Computed values

Ca4Bi2O (I4/mmm) was studied in a calculation of effective masses (r²SCAN on HSE06's structure, without spin-orbit coupling), where its depth of the highest opposite-spin valence state below the valence band maximum equals 0.00 eV. α-Cu3V2O8 (P-1) (temperature: 300) was studied in Boltzmann equation in PBEsol (remark: without scattering by spins), where its average lattice thermal conductivity at 300 K from the Boltzmann transport equation (PBEsol) equals 2.19 W/m-K, its lattice thermal conductivity along the least conductive direction at 300 K (BTE, PBEsol) equals 0.97 W/m-K and its κ_L,max/κ_L,min at 300 K from the PBEsol phonon BTE equals 3.33. Ti₆ON₅ (#12) was studied in DFT (r2SCAN), where its lowest plasma frequency ω_p along any direction equals 4.04 eV, its largest principal plasma frequency equals 5.27 eV, its plasma frequency along the a axis equals 5.17 eV, its intraband plasma frequency for b-axis polarisation equals 5.27 eV, its c-axis plasma frequency equals 4.22 eV and its RMS Fermi velocity v_F,rms equals 4.15 10⁵ m/s. orthorhombic CaZrO3 (Pnma) was studied in hybrid DFT (HSE06), where its a-axis lattice thermal conductivity at 300 K (BTE, HSE06) equals 3.98 W/m-K, its HSE06-BTE κ_l ∥ b at 300 K equals 4.64 W/m-K, its HSE06 κ_ph(300 K) along the crystallographic c axis from the Peierls–Boltzmann equation equals 4.52 W/m-K, its cutoff MFP giving half of the total lattice thermal conductivity at 300 K by the BTE with the HSE06 hybrid functional equals 24.2 nm, its isotopically pure mean κ_L at 300 K (HSE06, BTE) equals 4.41 W/m-K and its proportion of heat-carrying phonon scattering due to 4-phonon interactions at 300 K (Peierls-Boltzmann equation, HSE06 hybrid functional) equals 14.7 %. As measured, it has a thermal conductivity of 4.6 W/(m K) (commercial dielectric ceramic grade). Pr₄InGe₃ (#25) was studied in DFT (r2SCAN), where its enthalpy of formation equals -0.85 eV atom⁻¹. Within DD-RSH-CAM with spin-orbit coupling, Ag₂GaAlSe₄ (#82) is found to have a calculated difference between the lowest direct and fundamental band gaps (E_dir − E_g) in DD-RSH-CAM of 0.00 eV. Within DFT (r2SCAN), Er2PdGa3 (Cm) (remark: 4f levels left out) is found to have a calculated VBM–CBM gap of 0.00 eV. The (201) surface of Ta₃B₂ (#127) was studied in DFT (r2SCAN), where its specific surface energy equals 3.26 J/m^2. W₂Fe₂₁C₆ (#225) was studied in DFT (r2SCAN), where its elastic shear modulus equals 112 GPa and its tensile modulus equals 292 GPa. Ca2ZrF8 (P-421c) was studied in DFT (r2SCAN), where its elastic shear modulus equals 30 GPa and its tensile modulus equals 77 GPa. Rh₃In₂S₂ shandite was studied in DFT (r2SCAN), where its r2SCAN London penetration depth λ_L in the clean limit, including any SOC correction equals 78 nm, its clean-limit coherence length (r2SCAN, with any SOC correction) equals 648 nm, its λ × mean-squared phonon energy equals 157.3 meV² and its r2SCAN logarithmically averaged phonon energy ħω_log, with the spin-orbit coupling correction if any equals 14.4 meV. K₂Sn(BO₃)₂ (#166) (wavelength: 213, thickness: 1000, diameter: 30, bias: 2, gap: HSE06, bands: semilocal) was studied in HSE06, with r²SCAN's spin-orbit correction, where its calculated photodiode band gap equals 4.31 eV.